compound  symmetry  case  method  result
α-cristobalite GeO$_2$  -  F$_{O}$ center  the study of a defect in HSE06 (with r2SCAN's lattice and size correction)  donor level below the CBM (HSE06) 1.59 eV; defect acceptor ionization energy E$_A$ − E$_V$ calculated with HSE06 3.94 eV; HSE06 depth of the defect's deepest level from the nearer band edge 1.59 eV
tetragonal BaBi$_2$Li$_2$  I4/mmm  -  DFT-r2SCAN  modulus of rigidity (G) 21 GPa; Young's modulus E 51 GPa
trigonal GeSiTe$_3$  P$\bar{3}$1m  -  r2SCAN+rVV10  modulus of rigidity (G) 13 GPa; Young's modulus E 35 GPa
monoclinic N$_4$O$_3$S$_4$  P2$_1$/c  -  r2SCAN+rVV10  net spin moment 0.0 Bohr magnetons per atom